Calculated properties

Crystal, Space group, Case, expt., Theory, Remark, Result
S2 W1, -, 2D slab, -, AM05, doubtful, calculated gap between filled and empty levels 0.088 eV
KLaTi2O6, P4/mmm, "Cl substituting for O (site 3 of 3), 8.33% Cl", -, vdW-DF-cx, "doubtful: the moment doesn't fit the electron count, so bands are partly filled on this k-mesh", net spin moment of the cell 0.748 μB; largest spin moment on one atom 0.190 μB
Hg2 S2 Te3 Zn3, "Cm, monoclinic", "neutral S vacancy (V_S) (next to 1 Hg and 3 Zn), 30-atom host supercell", -, r²SCAN, -, calculated widest gap near the Fermi level 0.362 eV; calculated gap between filled and empty levels 0.362 eV
Ga1 In3 Se3 Te1, "P3m1, trigonal", "Si-on-Ga substitution (Si_Ga), 1 out of 4", -, PBE+D3(BJ), -, calculated gap between filled and empty levels 0.000 eV
C2 Hf1 Ta1, "Cm, monoclinic", -, -, PET-OMat-S (machine-learned potential), -, formation energy -0.87 eV/atom
S5 Se3 W4, "P3m1, trigonal", "neutral S vacancy (V_S) (site 1 of 5), vs. pure elements, 36 atoms/cell", -, r²SCAN, doubtful: it includes the strain energy of another functional's geometry, formation energy 3.24 eV
defect chalcopyrite HgGa2Se4, -, "neutral Se antisite on the Hg site (Se_Hg), 35-atom host supercell", -, GGA-PBEsol, -, mean outward shift of the defect site's first shell of neighbours 0.044 Å; largest shift of a host atom 0.188 Å
Cu2 In1 O4 Sc1, "P-3m1, trigonal", -, -, GGA-PBE, -, lattice constant a 3.302 Å; lattice constant c 11.59 Å; density 5.326 g/cm³; mean distance to the nearest neighbour 1.927 Å; shortest distance between two atoms 1.838 Å
Al2 Ga1 P3, "Imm2, orthorhombic", "(010) surface plane, d_slab = 11.6 Å", -, GGA-PBEsol, -, surface energy 1.03 J/m2
B4 C4 Sc1 Sr1, "P4/m, tetragonal", "W-on-Sc substitution (W_Sc), 1 out of 4", -, GGA-PBE, -, density of states within about 0.4 eV of the Fermi level 0.069 states/eV per atom
Ge1 Nb1 O8 Sc1 Si1, "I-4m2, tetragonal", -, -, GGA-PBEsol, -, transverse speed of sound in a polycrystal 4.463 km/s; elastic Debye temperature 672.4 K
Mo3 Se8 W1, "Pmm2, orthorhombic", "neutral Se antisite on the Mo site (Se_Mo) (site 2 of 3), vs. pure elements, 24 atoms/cell", -, DFT-LDA, doubtful: it includes the strain energy of another functional's geometry, formation energy 5.08 eV
Ge4 Se3 Te1, "R3m, rhombohedral", -, -, GGA-PBEsol, -, formation energy -0.19 eV/atom
Al, "Fm-3m, cubic", "(111) surface plane, d_slab = 21.0 Å", Al (Fm-3m): mean surface energy = 0.98 J/m² (solid-vapor surface), MEAM (force field), -, surface energy 0.63 J/m2
rock-salt TiN, -, "(001) surface plane, d_slab = 8.4 Å", TiN (Fm-3m): work function = 4.6 eV, vdW-DF, -, work function 2.68 eV
Ta1 Zr1, "Cmmm, orthorhombic", -, -, GGA-PBE, doubtful: it includes the strain energy of another functional's geometry, formation energy 0.17 eV/atom
AlBAsSb, R3m, "(11-20) surface, 7.8 Å film", -, GGA-PBE, -, surface energy 0.13 J/m2
S3 Sb4 Se3, "Pmc21, orthorhombic", "2D slab, 2L", -, PBE+D3(BJ), doubtful, ionization potential 5.20 eV
tetragonal CsHF2, "I4/mcm, tetragonal", "Ba-on-Cs substitution (Ba_Cs), 1 out of 8", -, GGA-PBEsol, doubtful: it includes the strain energy of another functional's geometry, substitution energy 0.75 eV
Cs2 F6 Mo1 Tl1, "Fm-3m, cubic", "(110) surface plane, d_slab = 6.8 Å", -, GGA-PBE, -, magnetic moment 0.30 μB/atom
Cd2 S1 Se1, "P3m1, trigonal", "(11-20) surface plane, d_slab = 8.4 Å", -, r²SCAN, -, electron affinity 4.11 eV
Au1 Cu1 Sn2, "Imm2, orthorhombic", "(010) surface plane, d_slab = 15.8 Å", -, GGA-PBEsol, -, surface energy 1.18 J/m2
Ga1 In1 S1 Se1, "R3m, rhombohedral", -, -, PBE+D4, doubtful: it includes the strain energy of another functional's geometry, formation energy -0.56 eV/atom
Ta1 W1, "Cmme, orthorhombic", "(010) surface plane, d_slab = 11.5 Å", -, DFT-LDA, doubtful: it includes the strain energy of another functional's geometry, surface energy 3.13 J/m2